{"formula": "SrCa7 intermetallic", "sg": "Fm-3m", "case": "Ba_Sr center, 1 in 4", "xc": "r2SCAN meta-GGA", "DOS near E_F (about ±0.4 eV) [states/eV per atom]": 1.123}
{"formula": "Cd4S3Te", "sg": "Cm", "xc": "DFT (PBEsol)", "B_0 [GPa]": 54}
{"formula": "CaCu7O12 (calcium copper oxide)", "sg": "Im-3", "case": "neutral V_O center, 40-atom cell", "xc": "HSE06 hybrid DFT", "DOS near E_F (about ±0.4 eV) [states/eV per atom]": 0.252}
{"formula": "AgRh3Ni5 intermetallic", "sg": "Fmm2", "xc": "PBEsol+DMFT", "calculated bandgap energy [eV]": 0.0}
{"formula": "Ce2O2S", "sg": "P-3m1", "case": "(11-20) slab, 5.9 Å film", "xc": "DFT (PBEsol)", "work function [eV]": 2.3}
{"formula": "PdAuCuSn2 intermetallic", "case": "(11-20)-cut slab, about 9 Å thick (on the ordered crystal's own axes), with In for the outermost Sn", "xc": "HSE06 hybrid DFT", "DOS near E_F (about ±0.2 eV) [states/eV per atom]": 0.328}
{"formula": "TaNb6 intermetallic", "sg": "I4/mmm", "xc": "HISS", "calculated bandgap energy [eV]": 0.0}
{"formula": "Cu4Sr2GeAs3", "sg": "P-4m2", "case": "neutral Ge_As center (5-fold site), 30-atom cell", "xc": "N12", "DOS near E_F (about ±0.4 eV) [states/eV per atom]": 0.329}
{"formula": "Pb7Se4Te3", "sg": "Immm", "case": "neutral Pb_Se center (site 2 of 2), 28-atom cell, from the pure elements", "xc": "r2SCAN meta-GGA", "formation energy E_f [eV]": 2.9}
{"formula": "NaCl-type InP", "case": "W_In center, 1 in 16", "xc": "r2SCAN meta-GGA", "DOS near E_F (about ±0.4 eV) [states/eV per atom]": 0.341}
{"formula": "Ga6P5Sb", "sg": "Cm", "case": "(010) surface, 17.6 Å film", "xc": "r2SCAN meta-GGA", "conduction band minimum below the vacuum level [eV]": 4.3}
{"formula": "Pt5PdZn2 intermetallic", "sg": "Pbam", "case": "neutral Zn_Pt center (site 3 of 3), 32-atom cell, from the pure elements", "xc": "r2SCAN meta-GGA", "formation energy E_f [eV]": -0.7}
{"formula": "tetragonal PbTiO3", "sg": "P4mm", "case": "Ag substituting for Ti, 1 in 8", "xc": "HSE06 hybrid DFT", "remark": "doubtful", "total magnetic moment per cell [Bohr magnetons]": 0.500, "maximum spin magnetic moment on a single atom [Bohr magnetons]": 0.329}
{"formula": "FeCo5Ge3 (iron cobalt germanide)", "sg": "P6_3/mcm", "case": "neutral Fe_Co center (14-fold site), 36-atom cell, from the pure elements", "xc": "MACE-MPA-0 (machine-learned potential)", "remark": "doubtful: the cells may differ in a second way, such as a distortion that only some of them made, so their differences needn't come from the stated change", "formation energy E_f [eV]": -0.6}
{"formula": "IrAl2", "sg": "P-62m", "case": "(10-10) surface, 6.1 Å film", "xc": "HSE06 hybrid DFT", "remark": "doubtful", "DOS near E_F (about ±0.2 eV) [states/eV per atom]": 0.355}
{"formula": "W3ReSe8 (tungsten rhenium selenide)", "sg": "Imm2", "case": "S_Se center (site 4 of 4), 1 in 16", "xc": "optPBE-vdW", "remark": "doubtful: it includes the strain energy of another functional's geometry", "substitutional energy [eV]": -0.7}
{"formula": "Hf3Co2Cu", "sg": "P4/mmm", "xc": "PBEsol+SOC", "DOS near E_F (about ±0.4 eV) [states/eV per atom]": 0.925}
{"formula": "In2V2O7", "sg": "C2/m", "case": "(110) surface, 15.4 Å film", "xc": "DFT (PBEsol)", "maximum spin magnetic moment on a single atom [Bohr magnetons]": 0.741}
{"formula": "Ta3VMn4Co8 intermetallic", "sg": "Pm-3m", "xc": "DFT (PBEsol)", "DOS near E_F (about ±0.4 eV) [states/eV per atom]": 0.793, "spin polarisation in the vicinity of the Fermi level [%]": 20.67, "G_Hill [GPa]": 91.19, "Young's modulus E in the Hill approximation [GPa]": 240.1, "highest Γ-point phonon frequency of the simulation cell [cm^-1]": 280.4, "maximum spin magnetic moment on a single atom [Bohr magnetons]": 3.224}
{"formula": "Y6PtZn5 intermetallic", "sg": "Cmmm", "case": "(010) slab, 22.3 Å film", "xc": "HSE06 hybrid DFT", "remark": "doubtful: it includes the strain energy of another functional's geometry", "surface energy per unit area [J m-2]": 1.2}
{"formula": "Hf6Al2N (hafnium aluminum nitride)", "sg": "Fm-3m", "case": "(111) slab, 15.0 Å film", "xc": "r2SCAN+SOC", "work function [eV]": 4.3}
{"formula": "RuNi2Cu intermetallic", "sg": "R3m", "case": "(11-20) slab, 7.7 Å film", "xc": "BLYP", "remark": "doubtful: it includes the strain energy of another functional's geometry", "surface energy per unit area [J m-2]": 1.7}
{"formula": "TiPdIn intermetallic", "sg": "P6_3/mmc", "case": "neutral N_i center, 36-atom cell, from the pure elements", "xc": "optB88-vdW", "remark": "doubtful: it includes the strain energy of another functional's geometry", "formation energy E_f [eV]": -0.1}
{"formula": "Pd7MgAs2Te2", "sg": "I4/mmm", "case": "neutral Te_Pd center (6-fold site), 24-atom cell", "xc": "AM05", "DOS near E_F (about ±0.4 eV) [states/eV per atom]": 0.399}
{"formula": "TaCu2Al intermetallic", "sg": "P4mm", "case": "(110) slab, 8.0 Å film", "xc": "HSE06 hybrid DFT", "work function [eV]": 4.4}
{"formula": "TiW6 intermetallic", "sg": "R-3", "case": "(11-20) slab, 5.9 Å film", "xc": "optB88-vdW", "work function [eV]": 4.3}
{"formula": "In2SiS2Se", "sg": "P-1", "xc": "HSE06 hybrid DFT", "calculated bandgap energy [eV]": 1.7}
{"formula": "Al3Ga3PAs2Sb3", "sg": "Cm", "xc": "HSE06 hybrid DFT", "average distance d_avg from Ga to the 4 nearest atoms [Å]": 2.535, "average distance d_avg from Al to the 4 nearest atoms [Å]": 2.567}
{"formula": "TaNiGa intermetallic", "case": "(110)-cut slab, about 12 Å thick, with Sn for the outermost Ga", "xc": "r2SCAN meta-GGA", "DOS near E_F (about ±0.2 eV) [states/eV per atom]": 0.666}
{"formula": "MgHf4N5 (magnesium hafnium nitride)", "sg": "I4/m", "case": "(110) slab, 10.0 Å film", "xc": "DFT (PBEsol)", "DOS near E_F (about ±0.2 eV) [states/eV per atom]": 0.338}
{"formula": "Sc5PS4", "sg": "Immm", "case": "neutral Sc vacancy (site 3 of 3), 30-atom cell, from the pure elements", "xc": "DFT (PBEsol)", "formation energy E_f [eV]": 2.4}
{"formula": "RuPdZnGa intermetallic", "sg": "F-43m", "case": "(110) slab, 4.2 Å film", "xc": "DFT (PBEsol)", "surface energy per unit area [J m-2]": 1.8}